Calculated properties

We ran r2SCAN on the (111) surface of NpO2 (Fm-3m) (12.3 Å film) and found that its surface energy γ is 0.95 J/m2. We ran PBEsol on a hafnium-on-titanium substitution (Hf_Ti) in TiMnCoPt (F-43m) (1 in 8) and found that its substitutional energy is -0.02 eV.